Within r2SCAN, Li3CuAl2O4F2 (space group R-3m) is found to have an electronic permittivity behind the polarons of 3.43, a static permittivity behind the polarons of 9.5 and a mean energy of the longitudinal polar phonons of 83 meV.
CuMgBeAlS₄ (space group Pc) was studied in r2SCAN, where its electronic permittivity behind the polarons equals 5.10, its static permittivity behind the polarons equals 7.5 and its mean energy of the longitudinal polar phonons equals 58 meV.
Within r2SCAN, V₂O₅ (divanadium pentoxide) (space group P4̄m2) is found to have an electronic permittivity behind the polarons of 5.87, a static permittivity behind the polarons of 36.5 and a mean energy of the longitudinal polar phonons of 85 meV.
CaO (burnt lime) was studied in r2SCAN, where its electronic permittivity behind the polarons equals 3.52, its static permittivity behind the polarons equals 14.0 and its mean energy of the longitudinal polar phonons equals 70 meV.